First-principles data

DFT-PBEsol predicts that orthorhombic ordered Ba₀.₅Sr₀.₅PF₅ (Imm2, no. 44) (remark: doubtful: it relaxed to a cell whose proportions differ from the given one's by over 8%) has an enthalpy of formation of -2.91 eV atom⁻¹. hybrid DFT (HSE06) predicts that Li2SnF6 (P321) (+2% biaxial strain in the (10-10) plane) (remark: doubtful: this method may have relaxed the cell to another structure than the given one) has a calculated band gap of 7.90 eV. DFT (r2SCAN) gives hexagonal MnGa₂Al₆ (P6̄2m, no. 189) (ε_[0001] = +2%, uniaxial) an E_strain of 2.289 meV/atom and a uniaxial stress (+ tensile, − compressive) of 2.249 GPa. r2SCAN+D3(BJ) predicts that monoclinic C₄H₃BrN₂ (P2₁/c, no. 14) (at a pressure of 3 GPa) has a hole effective mass (harmonic mean over directions) of 1.443 m₀. evGW0@r2SCAN gives orthorhombic Li₂HgGeS₂Se₂ (Fmm2, no. 42) a calculated band gap of 2.64 eV. SevenNet-l3i5 (machine-learned potential) predicts that tetragonal CaFeIrGe₂ (I4̄m2, no. 119) (remark: without LO-TO splitting) has a maximum zone-center phonon frequency (no LO-TO splitting) of 240 cm-1. DFT (LDA) predicts that monoclinic C₉H₁₄I₆N₂O₄ (P2₁, no. 4) has an electron effective mass of 2.12 m₀. DFT (r2SCAN) predicts that tetragonal ordered Mg₀.₅Cd₀.₅Te (P4̄m2, no. 115) has a bulk modulus B0 of 39 GPa. DFT (r2SCAN) predicts that MoFeCoGe (F-43m) has a D(E) averaged from about 0.2 eV below to about 0.2 eV above EF of 0.612 states/eV per atom, a mean magnitude of the group velocity on the Fermi surface of 2.919 10⁵ m/s, a near-EF spin polarization of 88.39 %, a shear modulus (VRH average) of 75.78 GPa, a Young's modulus E in the Hill approximation of 204.8 GPa and an elastic tensor component C11 of 287.3 GPa. DFT-PBEsol predicts that tetragonal Cs₂N₃I (P4/mbm, no. 127) (in the Cs₂N₃Br lattice) has a bulk modulus B0 of 24 GPa. hybrid DFT (HSE06) predicts that Cu6Pb (R-3m) has a D(E) averaged from about 0.2 eV below to about 0.2 eV above EF of 0.237 states/eV per atom. DFT-PBEsol predicts that monoclinic NbWTi₄Si₂C₈ (Pm, no. 6) has an enthalpy of formation of 0.00 eV atom⁻¹. DFT (LDA) gives triclinic C₈H₂₈F₆N₂O₄V₂ (P1̄, no. 2) a net spin moment of 0.04 μB/atom. rev-vdW-DF2 gives triclinic C₆H₁₂N₂PdS₄ (P1̄, no. 2) (at a pressure of 3 GPa) a hole effective mass (harmonic mean over directions) of 2.217 m₀. v2-sregTM predicts that tetragonal URuGa₅ (P4/mmm, no. 123) (shear strain of +1.2% between the [110] and [001] directions) (remark: not the ground state; doubtful: the run may have ended in a false, metastable or unconverged electronic or spin state) has a D(E) averaged from about 0.2 eV below to about 0.2 eV above EF of 0.595 states/eV per atom, a near-EF spin polarization of 9.19 % and a largest local magnetic moment (spin contribution) of 1.825 Bohr magnetons. PET-OMAD-S+D3(BJ) (machine-learned potential) gives BeO (P42/mnm) (-1% biaxial strain in the (001) plane) an E_strain of 1.706 meV/atom and a mean in-plane stress (negative in compression) of -3.909 GPa. PET-OMAD-S (machine-learned potential) gives Y2Sc2Ge2N (I4/mmm) an enthalpy of formation of -1.31 eV atom⁻¹. WC predicts that ZrVCu2Si4 (P4mm) has a D(E) averaged from about 0.2 eV below to about 0.2 eV above EF of 0.261 states/eV per atom. r2SCANh predicts that tetragonal PbZrN₂ (I4̄2d, no. 122) has a calculated minimum vertical band gap of 1.268 eV. r2SCAN+D3(BJ) predicts that monoclinic TaI₃Br (C2/m, no. 12) has a bulk modulus B0 of 16 GPa. DFT-PBEsol gives monoclinic NiPtAu₂Ag₄ (Pm, no. 6) ((001)-plane biaxial strain: -1.5%) a D(E) averaged from about 0.2 eV below to about 0.2 eV above EF of 0.461 states/eV per atom, an E_strain of 6.511 meV/atom and a mean in-plane stress (negative in compression) of -4.598 GPa. DFT (r2SCAN) predicts that PtFe15 (Pm-3m) (-0.5% uniaxial strain along [001]) has a net spin moment of 2.47 μB/atom. DFT-PBEsol gives orthorhombic Hf₂ZrCo₄Ge₂Si₂ (Immm, no. 71) a D(E) averaged from about 0.4 eV below to about 0.4 eV above EF of 0.659 states/eV per atom, a shear modulus (VRH average) of 111.2 GPa, a Young's modulus E in the Hill approximation of 279.6 GPa, a Poisson's ratio (Hill) of 0.257, a vL (polycrystal) of 5.950 km s⁻¹ and a S-wave velocity of the polycrystalline material of 3.404 km s⁻¹. DFT (r2SCAN) predicts that monoclinic LiAuH₂S₂ (Pm, no. 6) (at a pressure of 6 GPa) has a hole effective mass (harmonic mean over directions) of 0.329 m₀.